{"compound": "TlVBr2F", "space_group": "P4/mmm", "method": "r²SCAN+U+rVV10 shifted to the HSE06 gap", "calculated absorption threshold measured from the band-gap energy [eV]": 1.26, "direct absorption onset at α = 10 μm⁻¹ [eV]": 4.86, "direct optical absorption coefficient α at λ = 589 nm [per μm]": 0.00, "theoretical maximum power conversion efficiency of a 0.5 μm thick solar cell from direct absorption [%]": 2.1}
{"compound": "EuInCl3", "space_group": "Cmcm", "method": "r²SCAN+rVV10 shifted to the HSE06 gap", "calculated absorption threshold measured from the band-gap energy [eV]": 0.11, "direct absorption onset at α = 10 μm⁻¹ [eV]": 3.20, "direct optical absorption coefficient α at λ = 589 nm [per μm]": 0.00, "theoretical maximum power conversion efficiency of a 0.5 μm thick solar cell from direct absorption [%]": 12.0}
{"compound": "SrMg2BiSb", "space_group": "P3m1", "method": "r²SCAN+rVV10 shifted to the HSE06 gap", "calculated absorption threshold measured from the band-gap energy [eV]": 0.32, "direct absorption onset at α = 10 μm⁻¹ [eV]": 2.35, "direct optical absorption coefficient α at λ = 589 nm [per μm]": 3.1, "theoretical maximum power conversion efficiency of a 0.5 μm thick solar cell from direct absorption [%]": 21.4}
{"compound": "TlCoHfS3", "space_group": "P21/m", "method": "r²SCAN shifted to the HSE06 gap", "calculated absorption threshold measured from the band-gap energy [eV]": 0.08, "direct absorption onset at α = 10 μm⁻¹ [eV]": 1.95, "direct optical absorption coefficient α at λ = 589 nm [per μm]": 6.5, "theoretical maximum power conversion efficiency of a 0.5 μm thick solar cell from direct absorption [%]": 30.3}
{"compound": "Fr2NbBr5Cl", "space_group": "I4mm", "method": "r²SCAN+rVV10 shifted to the HSE06 gap", "calculated absorption threshold measured from the band-gap energy [eV]": 0.21, "direct absorption onset at α = 10 μm⁻¹ [eV]": 3.01, "direct optical absorption coefficient α at λ = 589 nm [per μm]": 0.13, "theoretical maximum power conversion efficiency of a 0.5 μm thick solar cell from direct absorption [%]": 5.3}
{"compound": "ReP3", "space_group": "Pnma", "method": "r²SCAN shifted to the HSE06 gap", "calculated absorption threshold measured from the band-gap energy [eV]": 0.03, "direct absorption onset at α = 10 μm⁻¹ [eV]": 1.08, "direct optical absorption coefficient α at λ = 589 nm [per μm]": 24, "theoretical maximum power conversion efficiency of a 0.5 μm thick solar cell from direct absorption [%]": 16.5}
{"compound": "Rb2Ca2BiP", "space_group": "P4mm", "method": "r²SCAN shifted to the HSE06 gap + spin-orbit coupling", "calculated absorption threshold measured from the band-gap energy [eV]": 0.32, "direct absorption onset at α = 10 μm⁻¹ [eV]": 2.29, "direct optical absorption coefficient α at λ = 589 nm [per μm]": 5.8, "theoretical maximum power conversion efficiency of a 0.5 μm thick solar cell from direct absorption [%]": 25.4}
{"compound": "C15H19NO2S", "space_group": "P-1", "method": "r²SCAN+rVV10 shifted to the HSE06 gap", "calculated absorption threshold measured from the band-gap energy [eV]": 0.06, "direct absorption onset at α = 10 μm⁻¹ [eV]": 4.03, "direct optical absorption coefficient α at λ = 589 nm [per μm]": 0.00, "theoretical maximum power conversion efficiency of a 0.5 μm thick solar cell from direct absorption [%]": 5.6}
{"compound": "Tl3YPu2Te6", "space_group": "C2/m", "method": "r²SCAN+rVV10 shifted to the HSE06 gap", "calculated absorption threshold measured from the band-gap energy [eV]": 0.31, "direct absorption onset at α = 10 μm⁻¹ [eV]": 2.66, "direct optical absorption coefficient α at λ = 589 nm [per μm]": 5.3, "theoretical maximum power conversion efficiency of a 0.5 μm thick solar cell from direct absorption [%]": 24.0}
{"compound": "NbN", "space_group": "I41md", "method": "r²SCAN shifted to the HSE06 gap", "calculated absorption threshold measured from the band-gap energy [eV]": 0.36, "direct absorption onset at α = 10 μm⁻¹ [eV]": 1.59, "direct optical absorption coefficient α at λ = 589 nm [per μm]": 40, "theoretical maximum power conversion efficiency of a 0.5 μm thick solar cell from direct absorption [%]": 19.8}
{"compound": "In3UBr2Cl6", "space_group": "C2/m", "method": "r²SCAN+U shifted to the HSE06 gap", "calculated absorption threshold measured from the band-gap energy [eV]": 0.06, "direct absorption onset at α = 10 μm⁻¹ [eV]": 2.75, "direct optical absorption coefficient α at λ = 589 nm [per μm]": 0.15, "theoretical maximum power conversion efficiency of a 0.5 μm thick solar cell from direct absorption [%]": 18.6}
{"compound": "Ca2HfMoO6", "space_group": "P21/c", "method": "r²SCAN+U shifted to the HSE06 gap", "calculated absorption threshold measured from the band-gap energy [eV]": 0.14, "direct absorption onset at α = 10 μm⁻¹ [eV]": 2.15, "direct optical absorption coefficient α at λ = 589 nm [per μm]": 7.9, "theoretical maximum power conversion efficiency of a 0.5 μm thick solar cell from direct absorption [%]": 14.3}
{"compound": "Tl2MnCrS4", "space_group": "Fddd", "method": "r²SCAN+rVV10 shifted to the HSE06 gap", "calculated absorption threshold measured from the band-gap energy [eV]": 0.17, "direct absorption onset at α = 10 μm⁻¹ [eV]": 2.03, "direct optical absorption coefficient α at λ = 589 nm [per μm]": 15, "theoretical maximum power conversion efficiency of a 0.5 μm thick solar cell from direct absorption [%]": 26.4}
{"compound": "K5CoO2Se", "space_group": "P4/mmm", "method": "r²SCAN+rVV10 shifted to the HSE06 gap", "calculated absorption threshold measured from the band-gap energy [eV]": 0.00, "direct absorption onset at α = 10 μm⁻¹ [eV]": 2.72, "direct optical absorption coefficient α at λ = 589 nm [per μm]": 0.00, "theoretical maximum power conversion efficiency of a 0.5 μm thick solar cell from direct absorption [%]": 14.1}
{"compound": "SrFeO3", "space_group": "P21/m", "method": "r²SCAN+U shifted to the HSE06 gap", "calculated absorption threshold measured from the band-gap energy [eV]": 0.41, "direct absorption onset at α = 10 μm⁻¹ [eV]": 1.97, "theoretical maximum power conversion efficiency of a 0.5 μm thick solar cell from direct absorption [%]": 18.0}
{"compound": "Ba2CeCu2Se5", "space_group": "C2/m", "method": "r²SCAN+rVV10 shifted to the HSE06 gap", "calculated absorption threshold measured from the band-gap energy [eV]": 0.23, "direct absorption onset at α = 10 μm⁻¹ [eV]": 1.80, "direct optical absorption coefficient α at λ = 589 nm [per μm]": 17, "theoretical maximum power conversion efficiency of a 0.5 μm thick solar cell from direct absorption [%]": 25.6}
{"compound": "LiCuMg2O4", "space_group": "C2/c", "method": "r²SCAN shifted to the HSE06 gap", "calculated absorption threshold measured from the band-gap energy [eV]": 0.44, "direct absorption onset at α = 10 μm⁻¹ [eV]": 2.97, "direct optical absorption coefficient α at λ = 589 nm [per μm]": 0.12, "theoretical maximum power conversion efficiency of a 0.5 μm thick solar cell from direct absorption [%]": 13.9}
{"compound": "NpBr2Cl2", "space_group": "Cmmm", "method": "r²SCAN+rVV10 shifted to the HSE06 gap", "calculated absorption threshold measured from the band-gap energy [eV]": 0.32, "direct absorption onset at α = 10 μm⁻¹ [eV]": 3.67, "direct optical absorption coefficient α at λ = 589 nm [per μm]": 0.00, "theoretical maximum power conversion efficiency of a 0.5 μm thick solar cell from direct absorption [%]": 5.2}
{"compound": "Cs2KPd3F12", "space_group": "C2", "method": "r²SCAN shifted to the HSE06 gap", "calculated absorption threshold measured from the band-gap energy [eV]": 0.09, "direct absorption onset at α = 10 μm⁻¹ [eV]": 2.43, "direct optical absorption coefficient α at λ = 589 nm [per μm]": 0.00, "theoretical maximum power conversion efficiency of a 0.5 μm thick solar cell from direct absorption [%]": 14.0}
{"compound": "LiCuPu2O2Se2", "space_group": "P-4m2", "method": "r²SCAN shifted to the HSE06 gap", "calculated absorption threshold measured from the band-gap energy [eV]": 0.02, "direct absorption onset at α = 10 μm⁻¹ [eV]": 1.99, "direct optical absorption coefficient α at λ = 589 nm [per μm]": 22, "theoretical maximum power conversion efficiency of a 0.5 μm thick solar cell from direct absorption [%]": 23.3}
{"compound": "Zn2FeTeO6", "space_group": "P1", "method": "r²SCAN+U shifted to the HSE06 gap", "calculated absorption threshold measured from the band-gap energy [eV]": 1.51, "direct absorption onset at α = 10 μm⁻¹ [eV]": 4.09, "direct optical absorption coefficient α at λ = 589 nm [per μm]": 0.26, "theoretical maximum power conversion efficiency of a 0.5 μm thick solar cell from direct absorption [%]": 8.2}
{"compound": "RbCdGeP2", "space_group": "P-1", "method": "r²SCAN+rVV10 shifted to the HSE06 gap", "calculated absorption threshold measured from the band-gap energy [eV]": 0.38, "direct absorption onset at α = 10 μm⁻¹ [eV]": 2.49, "direct optical absorption coefficient α at λ = 589 nm [per μm]": 1.3, "theoretical maximum power conversion efficiency of a 0.5 μm thick solar cell from direct absorption [%]": 17.8}
{"compound": "LiCr2TiO6", "space_group": "P1", "method": "r²SCAN+U shifted to the HSE06 gap", "calculated absorption threshold measured from the band-gap energy [eV]": 0.18, "direct absorption onset at α = 10 μm⁻¹ [eV]": 2.11, "theoretical maximum power conversion efficiency of a 0.5 μm thick solar cell from direct absorption [%]": 18.7}
{"compound": "Yb2CoRhO6", "space_group": "C2/m", "method": "r²SCAN+U shifted to the HSE06 gap", "calculated absorption threshold measured from the band-gap energy [eV]": 0.01, "direct absorption onset at α = 10 μm⁻¹ [eV]": 2.51, "direct optical absorption coefficient α at λ = 589 nm [per μm]": 0.00, "theoretical maximum power conversion efficiency of a 0.5 μm thick solar cell from direct absorption [%]": 12.7}